## güggenite (MgCu2O3), F incorporated on the O sublattice (4-fold site), substituted fraction x = 1/24
r2SCAN+rVV10 results
substitution energy: -0.70 eV

## Sr2RuPt3Ge4 in No. 115, Au incorporated on the Pt sublattice (4-fold site), substituted fraction x = 1/9
PET-OMat-S (machine-learned potential) results
substitution energy: 1.13 eV

## ordered Sn0.5Si0.5C in No. 160, Al incorporated on the Sn sublattice, substituted fraction x = 1/7
PBEsol+D3(BJ) results
remark: doubtful: it includes the strain energy of another functional's geometry
substitution energy: -1.60 eV

## CaAgAl6 in P4/mmm, Ga substituting for Al (4-fold site), 1 in 24
r2SCAN results
substitution energy: 0.03 eV

## Hf4NbC2N3 in No. 8, Cl incorporated on the C sublattice (site 1 of 2), substituted fraction x = 1/6
PBEsol results
substitution energy: 2.88 eV

## PbO2 in No. 62, Zr incorporated on the Pb sublattice, substituted fraction x = 1/8
LDA results
remark: doubtful: it includes the strain energy of another functional's geometry
substitution energy: -7.46 eV

## TiCu3 in P63/mmc, Mn substituting for Cu, 1 in 18
MACE-MPA-0 (machine-learned potential) results
substitution energy: -0.07 eV

## PtTa2S6 in No. 12, P incorporated on the S sublattice (site 1 of 3), substituted fraction x = 1/18
r2SCAN+D3(BJ) results
substitution energy: 1.79 eV

## Y3Co2Sn3 in P-1, Pb substituting for Sn (3-fold site), 1 in 12
LDA results
remark: doubtful: it includes the strain energy of another functional's geometry
substitution energy: 0.58 eV

## fluorite-type PtSn2, Mo incorporated on the Sn sublattice, substituted fraction x = 1/16
PBEsol results
remark: doubtful
substitution energy: 1.88 eV

## β-GaN, F incorporated on the N sublattice, substituted fraction x = 1/16
PBEsol results
substitution energy: 0.34 eV

## MgSn3Zn4O8 in No. 6, F incorporated on the O sublattice (site 8 of 8), substituted fraction x = 1/16
r2SCAN+D3(BJ) results
substitution energy: 0.36 eV

## ilmenite-type ZnTiO3 in R-3, Mg substituting for Ti, 1 in 8
HSE06 results
remark: doubtful: it includes the strain energy of another functional's geometry
substitution energy: 7.96 eV

## ordered W1.5Mo1.5Al in No. 155, Ge incorporated on the Al sublattice, substituted fraction x = 1/8
vdW-DF-cx results
remark: doubtful: it includes the strain energy of another functional's geometry
substitution energy: 0.29 eV

## Cd7HgS6Te2 in No. 156, Cl incorporated on the S sublattice (site 1 of 6), substituted fraction x = 1/18
r2SCAN results
substitution energy: 0.47 eV

## Ni2Au2In in No. 15, Pb incorporated on the In sublattice, substituted fraction x = 1/6
HSE06 results
substitution energy: 0.81 eV

## stishovite (SiO2), Cd incorporated on the Si sublattice, substituted fraction x = 1/16
r2SCAN results
remark: doubtful
substitution energy: 10.93 eV

## Cu3Au-type TaIr3, Mn incorporated on the Ta sublattice, substituted fraction x = 1/8
r2SCAN+rVV10 results
remark: doubtful
substitution energy: 2.08 eV

## GaAl7N7As in Pm, In substituting for Al (site 1 of 7), 1 in 14
r2SCAN results
substitution energy: 2.82 eV

## CdI2-type SiS2, Te incorporated on the S sublattice, substituted fraction x = 1/48
rVV10 results
substitution energy: 1.67 eV

## HfNi2ZnAl4 in No. 139, Ta incorporated on the Hf sublattice, substituted fraction x = 1/4
r2SCAN results
substitution energy: 0.39 eV

## FeCoNi in No. 44, Al incorporated on the Ni sublattice, substituted fraction x = 1/9
PBEsol results
substitution energy: -1.10 eV

## La2O3 in R-3, Y substituting for La (site 2 of 3), 1 in 12
PBEsol results
substitution energy: -0.46 eV

## NbPdSi in No. 62, Pt incorporated on the Pd sublattice, substituted fraction x = 1/8
r2SCAN+rVV10 results
substitution energy: -0.46 eV

## GeSi7C7Sn in No. 156, Ga incorporated on the Si sublattice (site 4 of 7), substituted fraction x = 1/21
HSE06 results
substitution energy: -0.97 eV

## YScAu2Ge2 in No. 156, Ag incorporated on the Au sublattice (7-fold site), substituted fraction x = 1/8
MACE-MPA-0 (machine-learned potential) results
substitution energy: 0.69 eV

## Bi4Sb2S2Te7 in No. 1, Cd incorporated on the Bi sublattice (site 3 of 4), substituted fraction x = 1/8
rVV10 results
substitution energy: 0.29 eV

## KNaS in No. 62, Br incorporated on the S sublattice, substituted fraction x = 1/8
MACE-MPA-0 (machine-learned potential) results
substitution energy: -0.12 eV

## Hf2Ge in I4/mcm, Li substituting for Ge, 1 in 8
SevenNet-l3i5 (machine-learned potential) results
substitution energy: 2.48 eV

## Sc2Cu4Ga3Al in No. 115, Mn incorporated on the Cu sublattice (site 1 of 3), substituted fraction x = 1/16
MACE-MPA-0 (machine-learned potential) results
substitution energy: 0.31 eV

## Cd2GeAs4 in No. 62, Sb incorporated on the Ge sublattice, substituted fraction x = 1/4
r2SCAN+rVV10+SOC results
remark: doubtful: it includes the strain energy of another functional's geometry
substitution energy: 0.93 eV

## Y2RhNi3Ga4 in No. 21, Co incorporated on the Ni sublattice (4-fold site), substituted fraction x = 1/9
r2SCAN results
substitution energy: 0.60 eV